bare Cu(111) versus amorphous Si3N4 with 4.3 NH2 and 4.3 NH per nm², initial uptake of tetrakis(tert-butoxo)hafnium after the inhibitor butanethiol (100 Pa; a full layer wherever it stays), precursor at 10 Pa by transition-state theory on rev-vdW-DF2//r²SCAN+rVV10 (no better than guessing on published processes) (remark: this method missed its lab check on sticking probabilities; first steps on ideal surfaces, not a film's selectivity; one patch of a glass that a learned potential made; the limits are for a further step that takes 1 s or no time; the slab has a lower form; this approach missed its lab check on selectivity; uptake on Cu(111) is rough) → lower bound on the orders of magnitude by which uptake is faster on Cu(111) than on Si3N4 at 150 °C -49.5, lower bound on the orders of magnitude by which uptake is faster on Cu(111) than on Si3N4 at 250 °C -39.8, upper bound of log_10(r_Cu(111)/r_Si3N4), r = uptake rate, at 150 °C -28.3, upper bound of log_10(r_Cu(111)/r_Si3N4), r = uptake rate, at 250 °C -22.4